Computed values

Task: estimate the r2SCAN meta-GGA result for PdTiSi (P63mc, no. 186).
Answer: formation energy -0.76 eV per atom